Simulation summary

Boltzmann equation in the hybrid HSE06 gives Sr3SbBO3 (space group P63/mmc) (temperature: 300) an average lattice thermal conductivity at 300 K from the Boltzmann transport equation (HSE06) of 2.57 W/m·K, a lowest principal lattice thermal conductivity (LTC) at 300 K from an HSE06 phonon BTE calculation of 2.54 W/m·K, a ratio of κL along the most conductive direction to that along the least conductive at 300 K (Boltzmann transport, HSE06) of 1.02, a mode-averaged relative phonon linewidth ⟨Γ/ω⟩ (HSE06 + BTE, 300 K) of 2.57 % and a κC/(κP + κC) at 300 K (phonon BTE, HSE06) of 5.86 %. r²SCAN+rVV10 gives GeSe2 (space group Fdd2) a ΔEf of -0.29 eV/atom. In experiments on GeSe2 (phase not stated), the formation enthalpy is -93.2 kJ/mol (298.15 K). r2SCAN meta-GGA gives MnFe2Ga3 (space group C2/m) a net magnetization of 0.00 μB per atom. r2SCAN meta-GGA gives Ca2V2O7 (calcium vanadium oxide) (space group P-1) a smallest separation ΔE_min to the next band for near-edge hole states of 0.07 eV, a mh* along the lightest direction of 5.43 m0, a highest hole effective mass in any crystal direction of 12.74 m0, a splitting between the spin-up and spin-down valence band maxima of 0.00 eV and a vertical energy spacing from the valence band edge to the next band below of 0.21 eV. r2SCAN meta-GGA gives LiBeP (lithium beryllium phosphide) (space group P4/nmm) a shear elastic modulus of 46 GPa and a modulus of elasticity of 112 GPa. r²SCAN, intrinsic part, bands filled at 300 K predicts that hP12-WB2 (space group P63/mmc) has a σSH (r2SCAN, spin ∥ spin current) of 45 ħ/e S/cm and a r2SCAN SHC of -149 ħ/e S/cm. r²SCAN+rVV10 predicts that ordered TeBr0.5Cl0.5 (space group C2/m) has a crystal density of 4.87 g/cc, a decomposition energy ΔEd (compound minus competing phases) of 22 meV atom⁻¹ and an atomisation energy per atom of 2.32 eV/atom. HSE06 hybrid DFT gives Sc2GeTe4 (space group C2/m) a theoretical smallest direct band-gap energy Eg,dir of 1.58 eV. r2SCAN meta-GGA gives the (112) face of intermetallic BaRhSn4 (space group Cmcm) a γ_surf of 0.56 J m-2. r2SCAN meta-GGA predicts that Zr5MnSb2 (zirconium manganese antimonide) (space group I4/mcm) has an average interband ε2 from 800 to 2500 nm of 41.1, a spectrally averaged (700–1350 nm) volume-normalised absorption of a small nanosphere in water of 5.4 μm² per μm³ and a spectrally averaged (400–700 nm) volume-normalised absorption of a small nanosphere in water of 16.5 μm² per μm³. r2SCAN meta-GGA gives Mn2Pd4GaSb (manganese palladium gallium antimonide) (space group R-3m) a theoretical bandgap energy of 0.00 eV. r2SCAN meta-GGA predicts that BaBPO5 (space group P3221) has a maximum phonon frequency ω_max at the Gamma point (no NAC) of 1196 cm-1, a position of the strongest Raman peak between 120 and 400 cm⁻¹ of 260 cm-1, a Raman scattering efficiency of the strongest peak in the 120–400 cm⁻¹ range of 10.4 10⁻⁹ per cm and steradian, a peak area of the strongest Raman mode in the 120–400 cm⁻¹ region normalized to the area of the entire spectrum of 8 % and a total Raman dS/dΩ (non-LO modes, 120–400 cm⁻¹) of 28.3 10⁻⁹ per cm and steradian. HSE06 hybrid DFT predicts that B3 BeTe (temperature: 300) has a c-axis κl at T = 300 K obtained by solving the BTE at the HSE06 level of 87.10 W/m·K. r2SCAN meta-GGA predicts that ordered Hf0.8Ti0.2C (space group R-3m) has a bulk modulus K of 246 GPa. rev-vdW-DF2 predicts that LaInO (lanthanum indium oxide) (space group P4/nmm) has a ΔEf of -2.19 eV/atom. perturbation theory (r²SCAN) predicts that YBi3Te6 (yttrium bismuth telluride) (space group R3m) has a high-frequency dielectric constant ε∞ used in the AMSET calculation of 18.0.